With r²SCAN, we obtain for (111) cleavage through a layer of substitutional Au on Ir sites in iridium [Fm3̄m, #225] (Au areal density 3.91 nm⁻², i.e. 1 per 4 in-plane primitive cells, uncharged cell, interlayer spacing 2.22 Å at the cut) an unrelaxed separation energy at an opening displacement of 0.25 Å of 0.474 J m⁻², an unrelaxed separation energy at an opening displacement of 0.45 Å of 1.163 J m⁻², an unrelaxed separation energy at an opening displacement of 0.65 Å of 1.855 J m⁻², an unrelaxed separation energy at an opening displacement of 0.9 Å of 2.585 J m⁻², an unrelaxed separation energy at an opening displacement of 1.4 Å of 3.524 J m⁻² and an unrelaxed separation energy at an opening displacement of 2.2 Å of 4.133 J m⁻². With r²SCAN, we obtain for cleavage through a sheet of interstitial H in the (0001) plane of Ru [P63/mmc] (7.9 H per nm² or 1 per 2 primitive cells of the plane, neutral cell, cut between atomic planes 2.13 Å apart) an unrelaxed separation energy at an opening displacement of 0.25 Å of 0.413 J m⁻², an unrelaxed separation energy at an opening displacement of 0.45 Å of 1.038 J m⁻², an unrelaxed separation energy at an opening displacement of 0.52 Å of 1.273 J m⁻², an unrelaxed separation energy at an opening displacement of 0.65 Å of 1.703 J m⁻², an unrelaxed separation energy at an opening displacement of 0.9 Å of 2.469 J m⁻² and an unrelaxed separation energy at an opening displacement of 1.4 Å of 3.569 J m⁻². With r²SCAN, we obtain for cleavage fracture on (110) planes in STO [Pm3̄m, #221] (cubic perovskite, a cut that splits one atomic plane's atoms between the two sides, O outermost on both sides) (remark: in r2SCAN the structure is unstable, or nearly so, even before it's strained; this cut was chosen for its relaxed work, and a flat one may break fewer bonds) an unrelaxed separation energy at an opening displacement of 0.15 Å of 0.143 J m⁻², an unrelaxed separation energy at an opening displacement of 0.3 Å of 0.489 J m⁻², an unrelaxed separation energy at an opening displacement of 0.45 Å of 0.933 J m⁻², an unrelaxed separation energy at an opening displacement of 0.55 Å of 1.250 J m⁻², an unrelaxed separation energy at an opening displacement of 0.6 Å of 1.410 J m⁻² and an unrelaxed separation energy at an opening displacement of 0.8 Å of 2.027 J m⁻². Calculations on cleavage fracture on (111) planes in titanium disilicide [Fddd, #70] (C54 crystal, b axis shortest and c longest, split between planes spaced 0.93 Å to give two silicon-terminated surfaces) with r²SCAN (remark: r2SCAN probably overstates the clean faces' magnetism) yield an unrelaxed separation energy at an opening displacement of 0.15 Å of 0.126 J m⁻², an unrelaxed separation energy at an opening displacement of 0.3 Å of 0.430 J m⁻², an unrelaxed separation energy at an opening displacement of 0.45 Å of 0.828 J m⁻², an unrelaxed separation energy at an opening displacement of 0.6 Å of 1.260 J m⁻², an unrelaxed separation energy at an opening displacement of 0.8 Å of 1.831 J m⁻² and an unrelaxed separation energy at an opening displacement of 1.05 Å of 2.474 J m⁻². Calculations on (101̄0) cleavage through a layer of substitutional Ru on Ta sites in tantalum mononitride [P6̄m2, #187] (WC prototype, Ru coverage 2.95 nm⁻², i.e. 1 Ru per 4 primitive in-plane cells, charge-neutral supercell, cut through an interplanar gap of 1.70 Å, one face N-terminated and the other Ta-terminated) with r²SCAN (remark: r2SCAN probably overstates the clean faces' magnetism) yield a decohesion energy for complete rigid separation of 5.586 J m⁻². Calculations on (100) cleavage through a layer of substitutional Mn on Cu sites in copper [Fm3̄m, #225] (Mn areal density 3.92 nm⁻², i.e. 1 per 4 in-plane primitive cells, uncharged cell, interlayer spacing 1.79 Å at the cut) with r²SCAN yield an unrelaxed separation energy at an opening displacement of 2.2 Å of 3.139 J m⁻² and a decohesion energy for complete rigid separation of 3.491 J m⁻². Calculations on cleavage on the (101) plane of TiAl3 [I4/mmm] (D022 structure, cut between atomic planes 0.87 Å apart, with Al outermost on both sides) with r²SCAN (remark: r2SCAN probably overstates the clean faces' magnetism) yield an unrelaxed separation energy at an opening displacement of 1.05 Å of 2.089 J m⁻², an unrelaxed separation energy at an opening displacement of 1.4 Å of 2.757 J m⁻², an unrelaxed separation energy at an opening displacement of 1.9 Å of 3.392 J m⁻², an unrelaxed separation energy at an opening displacement of 2.6 Å of 3.835 J m⁻², an unrelaxed separation energy at an opening displacement of 3.6 Å of 4.072 J m⁻² and a decohesion energy for complete rigid separation of 4.179 J m⁻². With r²SCAN, we obtain for cleavage fracture on (101̄1) planes in LN [R3c, #161] (corrugated cut in the LiNbO₃-type structure, halves interpenetrating by 0.60 Å, O the outermost species on both sides) (remark: this cut was chosen for its relaxed work, and a flat one may break fewer bonds) an unrelaxed separation energy at an opening displacement of 0.15 Å of 0.104 J m⁻², an unrelaxed separation energy at an opening displacement of 0.3 Å of 0.363 J m⁻², an unrelaxed separation energy at an opening displacement of 0.45 Å of 0.714 J m⁻², an unrelaxed separation energy at an opening displacement of 0.6 Å of 1.109 J m⁻², an unrelaxed separation energy at an opening displacement of 0.66 Å of 1.272 J m⁻² and an unrelaxed separation energy at an opening displacement of 0.8 Å of 1.650 J m⁻². Calculations on cleavage through a sheet of Ca on Co sites in the (0001) plane of Co [P63/mmc] (4.78 Ca per nm² or 1 per 4 primitive cells of the plane, neutral cell, cut between atomic planes 1.98 Å apart) with PBEsol yield an unrelaxed separation energy at an opening displacement of 0.25 Å of 0.315 J m⁻², an unrelaxed separation energy at an opening displacement of 0.45 Å of 0.819 J m⁻², an unrelaxed separation energy at an opening displacement of 0.57 Å of 1.158 J m⁻², an unrelaxed separation energy at an opening displacement of 0.65 Å of 1.386 J m⁻², an unrelaxed separation energy at an opening displacement of 0.9 Å of 2.052 J m⁻² and an unrelaxed separation energy at an opening displacement of 1.4 Å of 3.076 J m⁻². With r²SCAN, we obtain for cleavage on the (101) plane of ZrO2 [P42/nmc] (tetragonal structure, cut between atomic planes 1.17 Å apart, with O outermost on both sides) an unrelaxed separation energy at an opening displacement of 0.15 Å of 0.153 J m⁻², an unrelaxed separation energy at an opening displacement of 0.3 Å of 0.477 J m⁻², an unrelaxed separation energy at an opening displacement of 0.39 Å of 0.697 J m⁻², an unrelaxed separation energy at an opening displacement of 0.45 Å of 0.844 J m⁻², an unrelaxed separation energy at an opening displacement of 0.6 Å of 1.194 J m⁻² and an unrelaxed separation energy at an opening displacement of 0.8 Å of 1.592 J m⁻². Calculations on cleavage fracture on (001) planes in zirconium trialuminide [I4/mmm, #139] (D0₂₃ structure, cleaved between planes 2.14 Å apart, 1 Al per cell outermost on one face and 2 Al per cell on the other) with r²SCAN (remark: r2SCAN probably overstates the clean faces' magnetism) yield an unrelaxed separation energy at an opening displacement of 1.05 Å of 1.757 J m⁻², an unrelaxed separation energy at an opening displacement of 1.4 Å of 2.329 J m⁻², an unrelaxed separation energy at an opening displacement of 1.9 Å of 2.884 J m⁻², an unrelaxed separation energy at an opening displacement of 2.6 Å of 3.255 J m⁻², an unrelaxed separation energy at an opening displacement of 3.6 Å of 3.412 J m⁻² and a decohesion energy for complete rigid separation of 3.455 J m⁻². With r²SCAN, we obtain for cleavage fracture on (0001) planes in IGZO [R3m, #160] (cation-ordered R3m phase, cleaved between planes 1.96 Å apart, O-terminated on one side and Ga+O-terminated on the other) (remark: may depend on the slab's thickness) a decohesion energy for complete rigid separation of 4.363 J m⁻². Calculations on cleavage fracture on (101̄1) planes in rhenium [P6₃/mmc, #194] (fracture between adjacent planes of atoms initially 1.75 Å apart) with r²SCAN (remark: in r2SCAN the structure is unstable, or nearly so, even before it's strained) yield an unrelaxed separation energy at an opening displacement of 0.15 Å of 0.215 J m⁻², an unrelaxed separation energy at an opening displacement of 0.3 Å of 0.744 J m⁻², an unrelaxed separation energy at an opening displacement of 0.45 Å of 1.427 J m⁻², an unrelaxed separation energy at an opening displacement of 0.54 Å of 1.862 J m⁻², an unrelaxed separation energy at an opening displacement of 0.6 Å of 2.153 J m⁻² and an unrelaxed separation energy at an opening displacement of 0.8 Å of 3.091 J m⁻².